Simulation summary

Compound; Space group; Case; Method; Remark; Formation energy from the elements [eV/atom]
tetragonal RhAu8; I4/mmm, #139; -; PET-OMat-S (machine-learned potential); -; 0.0
rhombohedral RhCo2NiAl4; R-3m, #166; -; PET-OMat-S (machine-learned potential); -; -0.7
hexagonal NbMoSi; P-62m, #189; -; PET-OMat-S (machine-learned potential); -; -0.5
Be2HgZnS4; Cm; -; HSE06 hybrid DFT; -; -0.8
hexagonal SrAuP; P-6m2, #187; -; PBEsol+D3; doubtful: it includes the strain energy of another functional's geometry; -0.9
tetragonal K2Na2OBr2; I4/mmm, #139; -; rSCAN; doubtful: it includes the strain energy of another functional's geometry; -1.6
hexagonal Ti3Pt3Ge2Si; P-62m, #189; -; r2SCAN meta-GGA; -; -0.9
orthorhombic TiPtAu7; Imm2, #44; -; SevenNet-0 (machine-learned potential); doubtful: it relaxed to a cell whose proportions differ from the given one's by over 8%; -0.2
WMoS2Se2; Pmc21; sheet, 1 layer; DFT-LDA; doubtful: it includes the strain energy of another functional's geometry; -0.8
rhombohedral Ni2Cu2Al3; R3m, #160; -; HSE06 hybrid DFT; doubtful: it includes the strain energy of another functional's geometry; -0.1
orthorhombic UAu2Al2; Cmme, #67; -; r2SCAN meta-GGA; "not the ground state; doubtful: it includes the strain energy of another functional's geometry"; -0.5
monoclinic BaSrY2F10; C2/m, #12; -; r2SCAN meta-GGA; -; -4.3
hexagonal NaGeP; P6_3mc, #186; -; HSE06 hybrid DFT; -; -0.3
Hf6Nb6SnSi3; R-3; -; r2SCAN meta-GGA; -; -0.3
rhombohedral Y2VIr3; R-3m, #166; -; PET-OMAD-S (machine-learned potential); -; -0.8
monoclinic AlGa4P2As3; Cm, #8; -; mBEEF; doubtful: it includes the strain energy of another functional's geometry; -0.5